Calculated properties

HSEsol predicts that a ZnCoY2(110) slab (P4/mmm, #123) (4.8 Å film) (remark: doubtful) has a work function Φ of 3.2 eV.